Simulation summary

- Co2HfP2 (No. 164), neutral Hf vacancy defect (VHf), 30-atom cell, μi = μi(pure element): PET-OMat-S (machine-learned potential) ΔEf 3.09 eV
- BrCl3O2Os2 (No. 5): r2SCAN+D3(BJ) volume 19.1 A^3/atom
- hexagonal close-packed Ru, substitutional Fe (FeRu), on 1 of 36 sublattice sites: r2SCAN ΔE_sub 0.40 eV
- Na3Li3ZnNi2O6 (P31m): PBEsol+DMFT calculated VBM–CBM gap 3.42 eV
- Zr3TiO8 (Pm): HSE06 calculated VBM–CBM gap 4.42 eV
- Co2Ge2VW (No. 31): r2SCAN volume 12.9 A^3/atom
- TaMoSiC3 (Cm): BEEF-vdW volume 12.5 A^3/atom
- TiO2-II (Pbcn), Pb substituting for Ti, 1 in 8: PBEsol ΔE_sub 7.20 eV
- Bi2MgTe4 (No. 166), free-standing 2D crystal, 2L: r2SCAN+rVV10 direction-averaged hole mass mh (harmonic mean) 1.515 m0
- (11-20)-oriented FeO2Pt surface (No. 166), 5.6 Å thick: r2SCAN work function 4.83 eV
- CdZn5S4Se2 (Pm), Br substituting for Se (site 1 of 2), 1 in 4: vdW-DF3-opt2 calculated max. energy gap near EF 1.195 eV, calculated gap between the highest occupied and lowest unoccupied levels 0.000 eV
- ScInGaN3 (P3m1), Cd substituting for Sc (site 2 of 2), 1 in 6: r2SCAN a-axis length 3.398 Å, cell length c 16.60 Å, average of the 4 shortest interatomic distances from the doping site 2.233 Å, ΔV/V (per-atom volumes) 0.441 %
- WMo3S4Se4 (Imm2): r2SCAN+rVV10 a-axis length 3.239 Å, unit-cell edge length b 25.78 Å, cell length c 5.601 Å
- HfTiVSe6, neutral Se vacancy (next to 2 Hf and 1 Ti) in a sheet, 27-atom cell, from the pure elements: PBEsol ΔEf 2.04 eV
- (100)-oriented Pd7V5 surface (No. 12), 12.2 Å thick: HSE06 (remark: doubtful: the cells may be in different spin or electronic states, so their differences needn't come from the stated change) density of states within about 0.2 eV of the Fermi energy 0.650 states/eV per atom
- (10-10)-oriented Ge2Ir2LaMg surface (No. 164), 7.5 Å thick: PBEsol calculated VBM–CBM gap 0.00 eV